Crystal & Symmetry & Case & Functional & Remark & E_form [eV] \\
\hline
Ag2Ti3TeP6O24 & R3 & neutral Ti interstitial, 36-atom cell, from the pure elements & r²SCAN & doubtful: it includes the strain energy of another functional's geometry & -0.96 \\
MgSnP₂ & I4̄2d, tetragonal & neutral V_Sn, supercell size: 32 atoms, reference: pure elements & r²SCAN & - & 5.49 \\
Ta4CN & P-3m1 & neutral N vacancy, 24-atom cell, from the pure elements & GGA-PBEsol & - & 3.56 \\
Ga₂AlSb₃ & Pm, monoclinic & neutral V_Sb (site 4 of 6), supercell size: 24 atoms, reference: pure elements & r²SCAN & - & 3.19 \\